First-principles data

Within PBE, Sb substituting for Si in ZnSiN2 [P3m1] (under +1.2% of biaxial strain in the (0001) plane (on the ordered crystal's own axes), 1 in 9) is found to have a cell parameter a of 3.109 angstrom, a c-axis lattice parameter of 5.288 angstrom, an average nearest-neighbor distance at the doped site of 1.975 angstrom and a change in average atomic volume of 0.827 %.